Calculated properties

## CoCu2Al4(100) in C2/m, 12.5 Å film
hybrid DFT (HSE06) results
E_vac − EF: 4.16 eV

## Nb2Ti3C5(100) in C2/m, 8.9 Å film
r²SCAN+D3(BJ)-ATM results
E_vac − EF: 3.91 eV

## Mg6AuGa, (100)-cut slab, about 7 Å thick ({110} on the underlying tetragonal axes), with Al for the outermost Mg
hybrid DFT (HSE06) results
E_vac − EF: 4.31 eV

## Au5CuBi4, (110)-cut slab, about 12 Å thick
DFT-PBEsol results
E_vac − EF: 4.34 eV

## CoMnS3(100) in P2_1/m, 11.3 Å film
WC results
E_vac − EF: 5.46 eV

## RuAgCu2, (11-20)-cut slab, about 8 Å thick, with Rh for the outermost Ag
hybrid DFT (HSE06) results
E_vac − EF: 4.46 eV

## Rh4Al(110) in I4/m, 8.4 Å film
HISS results
E_vac − EF: 4.66 eV

## RuCo2CuAl4(100) in I4/mmm, 3.9 Å film
PBEsol+SOC results
E_vac − EF: 4.81 eV

## TaAlSi(0001) in P3_212, 6.7 Å film
hybrid DFT (HSE06) results
E_vac − EF: 3.92 eV

## ScAuIn, (11-20)-cut slab, about 9 Å thick, with Mg for the outermost In
DFT-PBEsol results
E_vac − EF: 4.12 eV

## Ba2Pd6CuP(11-20) in R-3m, 13.6 Å film
DFT (r2SCAN) results
E_vac − EF: 3.56 eV

## LaAu2(110) in Imma, 5.9 Å film
DFT-PBEsol results
E_vac − EF: 3.55 eV

## Zr5FePt2(100) in Pbam, 10.7 Å film
DFT (LDA) results
E_vac − EF: 2.77 eV

## W4Mo4Cr(010) in Fmmm, 9.3 Å film
SG4 results
E_vac − EF: 4.24 eV

## Nb7Fe6(10-11) in R-3m, 12.6 Å film
r²SCAN+rVV10 results
E_vac − EF: 4.10 eV

## Sc3Rh2(0001) in P-3m1, 5.5 Å film
DFT (LDA) results
E_vac − EF: 2.98 eV